First-principles data

crystal & system & theory & remark & log10(net TOF / s⁻¹) at 250 °C, without competing reactions & log10(net TOF / s⁻¹) at 400 °C, without competing reactions & log10(net TOF / s⁻¹) at 550 °C, without competing reactions \\
\hline
amorphous SiO2 with 4.1 OH per 100 Å² of surface & reaction O-H* + MoCl5 → O-MoCl4* + HCl at a full inhibitor layer of acetic acid (bound by AcOH + OH* → C2H3O2* + H2O; 3.4 per nm²), less one molecule per cell,, supercell area 1.45 nm², p_gas = 10 Pa & transition-state theory on rev-vdW-DF2//r²SCAN+rVV10 & not checked against measurements; one patch of a glass that a learned potential made; the slab has a lower form; with estimated vibrations & -3.1 & -2.6 & -2.2 \\